{"compound": "InGaN2", "space_group": "P3m1", "system": "+0.75% uniaxial strain along [1-100]", "method": "GFN1-xTB (tight binding)", "remark": "without LO-TO splitting", "maximum zone-center phonon frequency (no LO-TO splitting) [cm-1]": 464}
{"compound": "Rh3PtNi2Al6", "space_group": "P4mm", "method": "AM05", "formation enthalpy [eV per atom]": -0.91}